Relaxed structures from a DFT study of the reaction N-GaMe2* + N2H4 → N-GaMe(NHNH2)* + CH4 (co-reactant's ligand exchange; following N-H* + GaMe3 → N-GaMe2* + CH4; the grafted Ga is bonded to one N and one NH2 of the surface) on β-Si3N4(0001) with 6.0 NH2 and 6.0 NH per nm²

They can include metastable forms, forms that only their symmetry keeps from distorting, and reference structures, such as a clean host or a free molecule. Many lattices were held, and may come from another functional. Learned potentials proposed many of the starting structures, and made any amorphous part.

A slab (2 C, 1 Ga, 54 H, 71 N and 45 Si atoms), relaxed in r2SCAN+rVV10 with the first 60 atoms held:
173
Lattice="13.1581 0 0 -6.5791 11.3953 0 0 0 25" pbc="T T F"
H 10.907 0.976 6
H 6.859 1.361 6
H 1.971 1.461 6
H 4.328 4.775 6
H 0.28 5.159 6
H 8.55 5.26 6
H -2.251 8.573 6
H 6.859 8.958 6
H 1.971 9.058 6
H 4.546 1.866 6.36
H -0.657 2.727 6.36
H 9.269 3.005 6.359
H -2.033 5.664 6.36
H 5.922 6.525 6.36
H 2.689 6.803 6.359
H 4.546 9.463 6.36
H -0.657 10.323 6.36
H -3.89 10.602 6.359
N 8.772 0 7.197
Si 10.487 0.212 7.197
Si 7.731 1.379 7.197
Si 1.52 2.207 7.197
N -0.203 2.392 7.197
N 4.609 2.426 7.197
N 8.752 2.779 7.197
N 2.193 3.798 7.197
Si 3.908 4.011 7.197
Si 1.152 5.177 7.197
Si 8.099 6.006 7.197
N -1.97 6.225 7.197
N 6.376 6.191 7.197
N 2.173 6.577 7.197
N -4.386 7.597 7.197
Si -2.672 7.809 7.197
Si 7.731 8.975 7.197
Si 1.52 9.804 7.197
N -0.203 9.989 7.197
N 4.609 10.023 7.197
N -4.406 10.375 7.197
N 4.386 0 8.649
N 10.985 1.02 8.649
N 1.97 1.372 8.649
N 6.783 1.406 8.649
Si 5.059 1.591 8.649
Si -1.152 2.42 8.649
Si 9.251 3.586 8.649
N -2.193 3.799 8.649
N 4.406 4.818 8.649
N 0.203 5.205 8.649
N 8.549 5.171 8.649
Si -1.52 5.389 8.649
Si 5.427 6.218 8.649
Si 2.672 7.384 8.649
N 4.386 7.597 8.649
N -2.173 8.617 8.649
N 1.97 8.969 8.649
N 6.782 9.003 8.649
Si 5.059 9.188 8.649
Si -1.152 10.017 8.649
Si -3.908 11.183 8.649
N 8.771 0 10.131
Si 10.492 0.197 10.094
Si 7.738 1.39 10.103
Si 1.507 2.211 10.099
N -0.219 2.394 10.095
N 4.619 2.412 10.095
N 8.759 2.794 10.097
N 2.194 3.8 10.124
Si 3.915 3.997 10.099
Si 1.161 5.191 10.098
Si 8.09 6.011 10.098
N -1.961 6.215 10.09
N 6.365 6.182 10.09
N 2.178 6.593 10.094
N -4.385 7.599 10.123
Si -2.666 7.802 10.105
Si 7.734 8.985 10.108
Si 1.504 9.803 10.104
N -0.22 9.991 10.093
N 4.615 10.007 10.098
N -4.403 10.391 10.099
N 10.965 1.031 11.543
Si -1.169 2.418 11.549
Si -1.501 5.395 11.549
Si 5.421 6.196 11.547
N 4.382 0.005 11.65
N 1.952 1.386 11.555
N 6.8 1.424 11.561
Si 5.077 1.589 11.558
Si 9.249 3.611 11.551
N -2.191 3.809 11.648
N 4.414 4.793 11.554
N 0.218 5.214 11.551
N 8.54 5.183 11.553
Si 2.675 7.403 11.553
N 4.392 7.576 11.625
N -2.172 8.603 11.559
N 1.959 8.977 11.558
N 6.796 8.998 11.563
Si 5.073 9.168 11.566
Si -1.169 10.007 11.554
Si -3.916 11.202 11.557
N -0.172 2.423 12.949
N 4.562 2.454 12.943
N 8.749 2.731 12.933
N 6.427 6.197 12.935
N -2.004 6.261 12.925
N 2.173 6.532 12.933
N -0.147 10.046 12.918
N 4.547 10.023 12.914
N -4.437 10.345 12.938
Si 10.474 0.174 12.962
Si 7.726 1.364 13.025
Si 1.534 2.218 13.013
Si 3.894 4.028 13.014
Si 1.146 5.174 13.012
Si 8.128 6.022 13.014
Si -2.675 7.828 13.042
Si 7.713 8.967 13.043
Si 1.544 9.8 13.028
N 8.779 0.008 13.202
N 2.188 3.807 13.171
N -4.382 7.608 13.17
H 4.137 1.819 13.619
H -0.475 3.156 13.596
H -2.353 5.631 13.644
H 2.915 6.511 13.633
H 6.067 6.863 13.617
H -0.494 10.705 13.614
H 9.364 2.912 13.717
H -3.818 10.492 13.729
H 12.073 1.222 14.324
N 6.734 1.318 14.44
N 2.09 1.419 14.443
N 4.334 4.927 14.427
N 0.144 5.104 14.423
N 8.666 5.191 14.439
N 11.22 0.682 14.485
H 1.635 8.003 14.543
N -2.152 8.528 14.514
H -1.206 8.888 14.52
N 1.997 8.943 14.452
N 6.743 8.979 14.462
H 6.056 2.058 14.563
H 5.319 5.11 14.567
H -0.491 5.877 14.584
H 1.667 0.538 14.702
H 8.182 4.342 14.7
Ga 5.056 9.77 14.702
H -2.774 9.14 15.033
H 10.658 1.146 15.189
H 2.052 2.033 15.249
H 8.797 5.797 15.239
H 7.097 8.368 15.189
H 7.212 1.087 15.301
H 3.893 4.605 15.279
H 0.645 4.863 15.269
H 1.871 9.465 15.31
H -1.038 3.15 16.165
H -5.64 10.167 16.181
C 4.348 9.531 16.509
N -3.701 10.456 16.498
H -3.154 11.309 16.545
H -0.063 1.73 16.641
H 4.017 8.5 16.657
H 3.506 10.197 16.708
N -5.072 10.797 16.747
C -0.687 2.548 17.005
H -3.337 9.811 17.195
H 5.132 9.752 17.242
H 11.618 2.137 17.547
H -0.108 3.179 17.68
H -5.32 10.683 17.725

A slab (2 C, 1 Ga, 54 H, 71 N and 45 Si atoms), relaxed in r2SCAN+rVV10 with the first 60 atoms held:
173
Lattice="13.1581 0 0 -6.5791 11.3953 0 0 0 25" pbc="T T F"
H 10.907 0.976 6
H 6.859 1.361 6
H 1.971 1.461 6
H 4.328 4.775 6
H 0.28 5.159 6
H 8.55 5.26 6
H -2.251 8.573 6
H 6.859 8.958 6
H 1.971 9.058 6
H 4.546 1.866 6.36
H -0.657 2.727 6.36
H 9.269 3.005 6.359
H -2.033 5.664 6.36
H 5.922 6.525 6.36
H 2.689 6.803 6.359
H 4.546 9.463 6.36
H -0.657 10.323 6.36
H -3.89 10.602 6.359
N 8.772 0 7.197
Si 10.487 0.212 7.197
Si 7.731 1.379 7.197
Si 1.52 2.207 7.197
N -0.203 2.392 7.197
N 4.609 2.426 7.197
N 8.752 2.779 7.197
N 2.193 3.798 7.197
Si 3.908 4.011 7.197
Si 1.152 5.177 7.197
Si 8.099 6.006 7.197
N -1.97 6.225 7.197
N 6.376 6.191 7.197
N 2.173 6.577 7.197
N -4.386 7.597 7.197
Si -2.672 7.809 7.197
Si 7.731 8.975 7.197
Si 1.52 9.804 7.197
N -0.203 9.989 7.197
N 4.609 10.023 7.197
N -4.406 10.375 7.197
N 4.386 0 8.649
N 10.985 1.02 8.649
N 1.97 1.372 8.649
N 6.783 1.406 8.649
Si 5.059 1.591 8.649
Si -1.152 2.42 8.649
Si 9.251 3.586 8.649
N -2.193 3.799 8.649
N 4.406 4.818 8.649
N 0.203 5.205 8.649
N 8.549 5.171 8.649
Si -1.52 5.389 8.649
Si 5.427 6.218 8.649
Si 2.672 7.384 8.649
N 4.386 7.597 8.649
N -2.173 8.617 8.649
N 1.97 8.969 8.649
N 6.782 9.003 8.649
Si 5.059 9.188 8.649
Si -1.152 10.017 8.649
Si -3.908 11.183 8.649
Si 10.491 0.2 10.094
Si 7.735 1.384 10.097
Si 1.507 2.21 10.098
N -0.218 2.387 10.095
N 4.617 2.419 10.098
N 8.758 2.785 10.089
N 2.197 3.796 10.11
Si 3.912 4.007 10.101
Si 1.163 5.184 10.094
Si 8.096 6.008 10.091
N -1.957 6.213 10.091
N 6.37 6.192 10.094
N 2.188 6.586 10.099
N -4.378 7.597 10.106
Si -2.661 7.797 10.099
Si 7.736 8.973 10.091
Si 1.508 9.803 10.105
N -0.221 9.995 10.098
N 4.628 10.015 10.118
N -4.407 10.386 10.104
N 2.19 11.393 10.118
N 10.95 1.037 11.535
N 6.784 1.417 11.55
Si 9.258 3.598 11.536
N 0.215 5.178 11.534
N 8.588 5.18 11.523
Si -1.494 5.379 11.543
N 6.797 8.942 11.544
N 1.951 1.384 11.554
Si 5.064 1.597 11.562
Si -1.164 2.406 11.554
N 4.394 4.828 11.555
Si 5.427 6.227 11.556
Si 2.687 7.397 11.56
N 4.397 7.613 11.63
N -2.167 8.603 11.551
N 1.968 8.98 11.564
Si 5.079 9.207 11.618
Si -1.178 10.013 11.554
Si -3.937 11.199 11.569
N 4.366 0.009 11.667
N -2.187 3.796 11.654
N 8.721 2.745 12.923
N 6.445 6.16 12.936
N -1.952 6.257 12.93
N 2.18 6.529 12.941
N -0.183 10.023 12.946
N -4.496 10.331 12.947
Si 10.466 0.201 12.974
Si 7.724 1.36 13
Si 1.529 2.217 13.014
N -0.177 2.4 12.96
N 4.569 2.475 12.959
Si 3.871 4.042 13.002
Si 1.145 5.182 12.998
Si 8.14 5.976 12.989
Si -2.649 7.809 13.021
Si 7.76 8.895 12.961
Si 1.511 9.811 13.014
N 4.666 10.098 13.017
N 2.175 3.809 13.109
N -4.345 7.555 13.094
N 2.186 11.393 13.124
H 4.131 1.824 13.613
H -0.476 3.144 13.597
H -0.487 10.757 13.589
H 9.393 2.854 13.673
H -2.308 5.632 13.65
H 5.918 5.721 13.706
H 2.105 7.192 13.724
H -4.053 10.672 13.794
N 6.747 1.27 14.423
N 2.089 1.406 14.439
N 4.445 4.851 14.44
N 0.177 5.116 14.427
N 8.674 5.178 14.429
H 6.447 7.767 14.426
N 6.79 8.729 14.434
N 1.84 8.908 14.449
N 10.946 0.909 14.492
H 11.793 1.469 14.476
N -2.206 8.539 14.514
H -1.354 9.083 14.51
H 6.068 1.999 14.592
H -0.457 5.881 14.614
H 8.221 4.312 14.686
H 1.355 0.768 14.82
H 3.838 5.593 14.77
Ga 5.326 10.038 14.855
H -2.931 9.007 15.04
H 2.661 9.144 14.984
H 10.241 1.316 15.092
H 1.049 8.747 15.059
H 2.299 2.092 15.158
H 4.678 4.236 15.209
H 8.77 5.793 15.228
H 7.207 0.958 15.266
H 0.689 4.851 15.258
H 7.396 8.873 15.255
H 10.785 3.853 15.707
N 6.666 11.193 15.708
H 3.992 8.14 16.117
H 12.787 0.5 16.289
H -0.983 2.986 16.395
C 4.345 9.149 16.351
N -5.558 10.438 16.518
C -1.898 3.528 16.634
H -4.718 10.996 16.661
H 3.506 9.723 16.756
H 10.586 2.884 17.201
H -1.651 4.407 17.23
H 5.077 9.048 17.162
H 7.219 10.237 17.441

A slab (2 C, 1 Ga, 54 H, 71 N and 45 Si atoms), relaxed in r2SCAN+rVV10 with the first 60 atoms held:
173
Lattice="13.1581 0 0 -6.5791 11.3953 0 0 0 25" pbc="T T F"
H 10.907 0.976 6
H 6.859 1.361 6
H 1.971 1.461 6
H 4.328 4.775 6
H 0.28 5.159 6
H 8.55 5.26 6
H -2.251 8.573 6
H 6.859 8.958 6
H 1.971 9.058 6
H 4.546 1.866 6.36
H -0.657 2.727 6.36
H 9.269 3.005 6.359
H -2.033 5.664 6.36
H 5.922 6.525 6.36
H 2.689 6.803 6.359
H 4.546 9.463 6.36
H -0.657 10.323 6.36
H -3.89 10.602 6.359
N 8.772 0 7.197
Si 10.487 0.212 7.197
Si 7.731 1.379 7.197
Si 1.52 2.207 7.197
N -0.203 2.392 7.197
N 4.609 2.426 7.197
N 8.752 2.779 7.197
N 2.193 3.798 7.197
Si 3.908 4.011 7.197
Si 1.152 5.177 7.197
Si 8.099 6.006 7.197
N -1.97 6.225 7.197
N 6.376 6.191 7.197
N 2.173 6.577 7.197
N -4.386 7.597 7.197
Si -2.672 7.809 7.197
Si 7.731 8.975 7.197
Si 1.52 9.804 7.197
N -0.203 9.989 7.197
N 4.609 10.023 7.197
N -4.406 10.375 7.197
N 4.386 0 8.649
N 10.985 1.02 8.649
N 1.97 1.372 8.649
N 6.783 1.406 8.649
Si 5.059 1.591 8.649
Si -1.152 2.42 8.649
Si 9.251 3.586 8.649
N -2.193 3.799 8.649
N 4.406 4.818 8.649
N 0.203 5.205 8.649
N 8.549 5.171 8.649
Si -1.52 5.389 8.649
Si 5.427 6.218 8.649
Si 2.672 7.384 8.649
N 4.386 7.597 8.649
N -2.173 8.617 8.649
N 1.97 8.969 8.649
N 6.782 9.003 8.649
Si 5.059 9.188 8.649
Si -1.152 10.017 8.649
Si -3.908 11.183 8.649
Si 10.505 0.188 10.103
Si 7.746 1.392 10.098
Si 1.505 2.212 10.096
N -0.217 2.396 10.089
N 4.619 2.417 10.086
N 8.762 2.796 10.094
N 2.194 3.802 10.127
Si 3.915 3.999 10.097
Si 1.159 5.191 10.1
Si 8.087 6.012 10.1
N -1.965 6.213 10.093
N 6.361 6.193 10.093
N 2.186 6.59 10.094
N 8.764 7.605 10.136
Si -2.671 7.798 10.1
Si 7.719 8.994 10.123
Si 1.511 9.808 10.089
N -0.212 9.984 10.087
N 4.621 9.995 10.129
N -4.404 10.39 10.089
N 2.199 11.394 10.128
N 11.001 0.994 11.548
N 1.963 1.383 11.543
N 6.803 1.425 11.55
Si 5.088 1.579 11.533
Si -1.164 2.407 11.548
Si 5.418 6.208 11.549
Si 2.682 7.397 11.549
N 1.954 8.968 11.544
Si -1.163 10.001 11.539
Si -3.894 11.211 11.529
N 4.401 -0.001 11.608
Si 9.246 3.608 11.556
N -2.191 3.8 11.642
N 4.417 4.796 11.552
N 0.22 5.234 11.556
N 8.534 5.182 11.554
Si -1.504 5.388 11.554
N -2.157 8.594 11.552
N 6.796 9.041 11.607
N 4.392 7.596 11.664
Si 5.063 9.207 11.655
N 4.554 2.421 12.91
N -0.137 2.45 12.911
N 8.75 2.748 12.943
N 6.431 6.22 12.927
N -2.013 6.252 12.939
N 2.202 6.519 12.947
N -0.159 10.035 12.923
N -4.352 10.35 12.912
Si 10.499 0.222 13.025
Si 7.724 1.387 13.019
Si 1.548 2.208 13.006
Si 3.907 3.991 12.999
Si 1.154 5.157 13.013
Si 8.128 6.02 13.015
Si -2.675 7.827 13.018
Si 1.532 9.854 12.957
Si 7.778 9.006 13.053
N 4.515 10.013 13.073
N 8.777 0.022 13.169
N 2.203 3.799 13.174
N -4.378 7.605 13.171
H 4.143 1.79 13.599
H 9.538 2.649 13.592
H -0.466 3.146 13.582
H -2.448 5.62 13.614
H 2.999 6.403 13.578
H 6.017 6.807 13.643
H -3.619 10.347 13.619
H -0.485 10.754 13.571
H 1.755 7.941 14.245
N 10.925 1.271 14.328
N 6.711 1.306 14.418
N 2.096 1.377 14.42
H 11.907 1.509 14.388
N 4.388 4.828 14.416
N 0.152 5.094 14.417
N 8.682 5.198 14.427
N -2.22 8.726 14.424
N 1.977 8.931 14.401
H 6.039 2.057 14.513
H -0.547 5.815 14.533
H 1.784 0.424 14.56
H 8.413 4.232 14.558
H 5.378 4.953 14.571
H -1.23 8.857 14.582
N 7.059 9.199 14.598
H 6.418 9.977 14.696
Ga 3.967 9.231 14.802
H 6.737 8.412 15.137
H 10.567 0.999 15.231
H 1.433 9.29 15.196
H 7.197 1.144 15.299
H 2.011 1.917 15.272
H 3.911 4.565 15.268
H 0.633 4.889 15.283
H 8.639 5.73 15.285
H 5.251 6.877 15.292
H -2.712 8.452 15.265
H -0.624 10.762 15.737
C 4.615 7.617 15.765
H 3.737 7.075 16.133
H 2.939 11.229 16.204
N -0.053 10.311 16.449
C 3.716 10.476 16.356
H 5.137 8.015 16.643
H 4.631 10.97 16.7
H -0.665 9.719 17.006
H 3.383 9.819 17.172
N 0.521 11.366 17.236
H 1.378 11.016 17.649
H 6.476 0.259 17.985

A slab (2 C, 1 Ga, 54 H, 71 N and 45 Si atoms), relaxed in r2SCAN+rVV10 with the first 60 atoms held:
173
Lattice="13.1581 0 0 -6.5791 11.3953 0 0 0 25" pbc="T T F"
H 10.907 0.976 6
H 6.859 1.361 6
H 1.971 1.461 6
H 4.328 4.775 6
H 0.28 5.159 6
H 8.55 5.26 6
H -2.251 8.573 6
H 6.859 8.958 6
H 1.971 9.058 6
H 4.546 1.866 6.36
H -0.657 2.727 6.36
H 9.269 3.005 6.359
H -2.033 5.664 6.36
H 5.922 6.525 6.36
H 2.689 6.803 6.359
H 4.546 9.463 6.36
H -0.657 10.323 6.36
H -3.89 10.602 6.359
N 8.772 0 7.197
Si 10.487 0.212 7.197
Si 7.731 1.379 7.197
Si 1.52 2.207 7.197
N -0.203 2.392 7.197
N 4.609 2.426 7.197
N 8.752 2.779 7.197
N 2.193 3.798 7.197
Si 3.908 4.011 7.197
Si 1.152 5.177 7.197
Si 8.099 6.006 7.197
N -1.97 6.225 7.197
N 6.376 6.191 7.197
N 2.173 6.577 7.197
N -4.386 7.597 7.197
Si -2.672 7.809 7.197
Si 7.731 8.975 7.197
Si 1.52 9.804 7.197
N -0.203 9.989 7.197
N 4.609 10.023 7.197
N -4.406 10.375 7.197
N 4.386 0 8.649
N 10.985 1.02 8.649
N 1.97 1.372 8.649
N 6.783 1.406 8.649
Si 5.059 1.591 8.649
Si -1.152 2.42 8.649
Si 9.251 3.586 8.649
N -2.193 3.799 8.649
N 4.406 4.818 8.649
N 0.203 5.205 8.649
N 8.549 5.171 8.649
Si -1.52 5.389 8.649
Si 5.427 6.218 8.649
Si 2.672 7.384 8.649
N 4.386 7.597 8.649
N -2.173 8.617 8.649
N 1.97 8.969 8.649
N 6.782 9.003 8.649
Si 5.059 9.188 8.649
Si -1.152 10.017 8.649
Si -3.908 11.183 8.649
Si 10.506 0.187 10.103
Si 7.748 1.391 10.095
Si 1.506 2.215 10.094
N -0.216 2.395 10.088
N 4.619 2.417 10.087
N 8.762 2.794 10.093
N 2.195 3.803 10.125
Si 3.915 4 10.097
Si 1.16 5.191 10.099
Si 8.088 6.012 10.1
N -1.963 6.213 10.092
N 6.362 6.194 10.093
N 2.186 6.59 10.093
N -4.391 7.605 10.134
Si -2.668 7.799 10.104
Si 7.719 8.991 10.122
Si 1.509 9.806 10.09
N -0.214 9.986 10.089
N 4.621 9.994 10.131
N -4.405 10.388 10.088
N 2.199 11.393 10.126
N 11.001 0.993 11.548
N 1.966 1.388 11.541
N 6.803 1.425 11.548
Si 5.088 1.582 11.533
Si -1.164 2.405 11.547
Si 2.682 7.396 11.547
N 1.946 8.965 11.546
Si -1.166 10.001 11.543
Si -3.896 11.215 11.521
N 4.399 0.002 11.612
Si 9.249 3.61 11.553
N -2.189 3.798 11.639
N 4.418 4.794 11.553
N 0.223 5.228 11.555
N 8.534 5.181 11.552
Si -1.501 5.385 11.552
Si 5.419 6.208 11.551
N -2.154 8.591 11.561
N 6.796 9.036 11.605
N 4.392 7.596 11.664
Si 5.062 9.207 11.661
N -0.138 2.444 12.914
N 4.564 2.422 12.918
N 8.754 2.751 12.941
N -2.007 6.248 12.932
N 6.432 6.213 12.928
N 2.209 6.508 12.94
N -0.166 10.058 12.936
N -4.367 10.353 12.899
Si 10.503 0.219 13.025
Si 7.737 1.389 13.005
Si 1.547 2.207 13.005
Si 3.91 3.992 13.003
Si 1.154 5.154 13.014
Si 8.129 6.014 13.018
Si -2.675 7.814 13.032
Si 7.778 8.998 13.049
Si 1.53 9.85 12.964
N 4.522 10.014 13.082
N 8.777 0.02 13.161
N 2.206 3.794 13.176
N -4.38 7.6 13.162
H -0.453 10.825 13.548
H 4.154 1.789 13.604
H 9.543 2.651 13.591
H -0.469 3.138 13.586
H -2.409 5.618 13.627
H 3.006 6.395 13.572
H 6.017 6.789 13.652
H -3.698 10.466 13.651
H 1.792 7.92 14.185
N 10.912 1.271 14.333
N 6.736 1.31 14.426
N 2.089 1.369 14.425
H 11.892 1.509 14.405
N 4.385 4.831 14.421
N 0.155 5.101 14.419
N 8.685 5.202 14.429
N 1.977 8.911 14.385
H -1.376 9.188 14.434
H 6.074 2.072 14.527
H -0.522 5.843 14.546
N -2.185 8.584 14.494
H 1.685 0.459 14.607
H 8.423 4.241 14.59
H 5.373 4.957 14.589
N 7.079 9.202 14.602
H 6.402 9.952 14.684
Ga 3.939 9.253 14.829
H 6.777 8.409 15.146
H -2.92 8.976 15.067
H 10.553 0.977 15.23
H 1.405 9.19 15.203
H 7.289 1.215 15.272
H 2.051 1.942 15.259
H 3.893 4.595 15.27
H 0.638 4.886 15.281
H 8.726 5.75 15.277
H 5.227 6.896 15.281
C 4.625 7.649 15.778
H -0.67 11.087 15.834
H 3.755 7.125 16.191
H 2.839 11.219 16.237
H -0.611 8.626 16.34
C 3.653 10.498 16.372
H 5.19 8.044 16.631
N 0.015 9.38 16.625
N -0.689 10.628 16.742
H 4.548 11.029 16.709
H -1.664 10.474 16.99
H 3.349 9.839 17.195
H 0.388 9.159 17.542

A slab (2 C, 1 Ga, 54 H, 71 N and 45 Si atoms), relaxed in r2SCAN+rVV10 with the first 60 atoms held:
173
Lattice="13.1581 0 0 -6.5791 11.3953 0 0 0 25" pbc="T T F"
H 10.907 0.976 6
H 6.859 1.361 6
H 1.971 1.461 6
H 4.328 4.775 6
H 0.28 5.159 6
H 8.55 5.26 6
H -2.251 8.573 6
H 6.859 8.958 6
H 1.971 9.058 6
H 4.546 1.866 6.36
H -0.657 2.727 6.36
H 9.269 3.005 6.359
H -2.033 5.664 6.36
H 5.922 6.525 6.36
H 2.689 6.803 6.359
H 4.546 9.463 6.36
H -0.657 10.323 6.36
H -3.89 10.602 6.359
N 8.772 0 7.197
Si 10.487 0.212 7.197
Si 7.731 1.379 7.197
Si 1.52 2.207 7.197
N -0.203 2.392 7.197
N 4.609 2.426 7.197
N 8.752 2.779 7.197
N 2.193 3.798 7.197
Si 3.908 4.011 7.197
Si 1.152 5.177 7.197
Si 8.099 6.006 7.197
N -1.97 6.225 7.197
N 6.376 6.191 7.197
N 2.173 6.577 7.197
N -4.386 7.597 7.197
Si -2.672 7.809 7.197
Si 7.731 8.975 7.197
Si 1.52 9.804 7.197
N -0.203 9.989 7.197
N 4.609 10.023 7.197
N -4.406 10.375 7.197
N 4.386 0 8.649
N 10.985 1.02 8.649
N 1.97 1.372 8.649
N 6.783 1.406 8.649
Si 5.059 1.591 8.649
Si -1.152 2.42 8.649
Si 9.251 3.586 8.649
N -2.193 3.799 8.649
N 4.406 4.818 8.649
N 0.203 5.205 8.649
N 8.549 5.171 8.649
Si -1.52 5.389 8.649
Si 5.427 6.218 8.649
Si 2.672 7.384 8.649
N 4.386 7.597 8.649
N -2.173 8.617 8.649
N 1.97 8.969 8.649
N 6.782 9.003 8.649
Si 5.059 9.188 8.649
Si -1.152 10.017 8.649
Si -3.908 11.183 8.649
N 8.778 0 10.128
Si 10.506 0.189 10.104
Si 7.747 1.391 10.097
Si 1.506 2.212 10.096
N -0.216 2.396 10.087
N 4.619 2.415 10.087
N 8.76 2.796 10.094
N 2.196 3.801 10.129
Si 3.917 3.999 10.099
Si 1.161 5.19 10.1
Si 8.085 6.011 10.101
N -1.964 6.213 10.093
N 6.361 6.193 10.094
N 2.185 6.59 10.093
N 8.764 7.605 10.139
Si -2.67 7.798 10.1
Si 7.72 8.995 10.118
Si 1.512 9.807 10.091
N -0.212 9.985 10.087
N 4.618 9.995 10.126
N -4.402 10.389 10.089
N 11.004 0.992 11.55
N 1.961 1.378 11.544
Si 5.085 1.578 11.535
Si -1.163 2.406 11.546
Si 2.68 7.397 11.549
N 1.951 8.968 11.546
Si -1.161 10.002 11.539
Si -3.896 11.208 11.533
N 6.802 1.425 11.551
Si 9.249 3.61 11.553
N -2.189 3.8 11.637
N 4.426 4.79 11.555
N 0.222 5.234 11.556
N 8.531 5.182 11.557
Si -1.501 5.387 11.553
Si 5.419 6.209 11.556
N -2.157 8.594 11.553
N 6.791 9.045 11.596
N -2.179 11.392 11.61
N 4.39 7.594 11.657
Si 5.055 9.206 11.653
N 4.558 2.414 12.918
N -0.135 2.456 12.909
N 8.764 2.744 12.939
N -2.017 6.246 12.937
N 6.43 6.239 12.934
N 2.205 6.515 12.944
N -0.157 10.042 12.922
N -4.348 10.337 12.917
Si 10.504 0.213 13.026
Si 7.735 1.387 13.007
Si 1.549 2.21 13.005
Si 3.913 3.989 13.006
Si 1.158 5.156 13.013
Si 8.123 6.021 13.019
Si -2.673 7.822 13.016
Si 7.766 8.998 13.031
Si 1.536 9.85 12.967
N 4.512 10.006 13.071
N 8.779 0.022 13.169
N 2.207 3.797 13.171
N -4.378 7.609 13.185
H 4.133 1.785 13.6
H 9.56 2.629 13.577
H -0.458 3.161 13.575
H -2.453 5.615 13.612
H 3.002 6.404 13.578
H 6.061 6.891 13.623
H -3.599 10.311 13.608
H -0.501 10.731 13.589
H 1.764 7.938 14.246
N 10.933 1.271 14.323
N 6.745 1.348 14.443
N 2.1 1.375 14.414
H 11.911 1.531 14.35
N 4.388 4.826 14.414
N 0.155 5.091 14.415
N 8.687 5.188 14.422
N -2.206 8.716 14.425
N 1.978 8.928 14.403
H 1.795 0.419 14.54
H 6.062 2.099 14.487
H 8.429 4.215 14.521
H -0.539 5.817 14.531
H -1.21 8.869 14.535
N 6.872 9.069 14.501
H 5.365 5.036 14.557
H 6.438 9.957 14.718
Ga 3.989 9.199 14.814
H 10.62 0.978 15.235
H 1.431 9.272 15.207
H 7.338 1.379 15.269
H 2.018 1.905 15.272
H 3.905 4.626 15.276
H 0.639 4.895 15.281
H 8.593 5.695 15.292
H 5.249 6.89 15.322
H -2.612 8.343 15.275
H 7.339 8.69 15.313
H -0.331 10.937 15.715
C 4.559 7.577 15.793
H 3.682 7.009 16.126
H 2.927 11.225 16.14
C 3.71 10.484 16.336
N -0.049 10.239 16.408
H 5.048 7.982 16.687
H -0.876 9.706 16.653
H 4.605 11.001 16.697
H 3.358 9.845 17.157
H 1.41 11.007 17.53
N 0.408 10.872 17.616
H 6.558 0.392 17.73
